r2SCAN+rVV10 gives the short-circuited Au(111)/Pca2_1-Hf0.5Zr0.5O2(001)/Au(111) heterostructure (8 cation planes thick, ordered alloy, fcc Au strained to fit the film, abrupt single-domain model, polarization counted from cubic fluorite, at the interface that the polarization points toward) (remark: not checked against measurements; an electrode reconstructed) a N_contacts/A for Hf(film)–Au(electrode) of 11.4 per nm², a minimum Hf(film)–Au(electrode) interatomic distance d_min of 2.85 angstrom, an average contact length d_avg from hafnium in the film to gold in the electrode of 3.26 angstrom, a N_contacts/A for Zr(film)–Au(electrode) of 11.4 per nm², a minimum Zr(film)–Au(electrode) interatomic distance d_min of 2.93 angstrom and an average contact length d_avg from zirconium in the film to gold in the electrode of 3.24 angstrom.